Calculated properties

compound & symmetry & system & functional & ionization energy [eV] \\
\hline
6H-CdI2 & No. 156 & 2D sheet, 3L & r2SCAN+D4 & 6.57 \\
Sn2CGe(11-20) surface & No. 160 & thickness t = 5.8 Å & DFT-LDA & 4.58 \\
HgCd2S2Te(11-20) surface & No. 156 & thickness t = 8.6 Å & DFT (PBE) & 5.38 \\
SnGeSeTe & R3m & (11-20) surface, 4.2 Å film & DFT (PBEsol) & 4.70 \\
Be4CdS3Se2(11-20) surface & No. 160 & thickness t = 5.4 Å & r2SCAN meta-GGA & 6.38 \\
MgZnO2 & P3m1 & (11-20) surface, 6.6 Å film & DFT (PBE) & 5.81 \\
Tl2Ag2AsCl(100) surface & No. 31 & thickness t = 4.6 Å & DFT (PBE) & 4.56 \\
ordered Mo0.25W0.75S2 & No. 160 & 2D sheet, 1L nanosheet & DFT (PBEsol) & 5.79 \\